First-principles data

[DFT (LDA)] Mg3SrBa2O6 (C2): E_mix (ref. BaMgO2 and SrMgO2, both P3121) = 3.867 meV per atom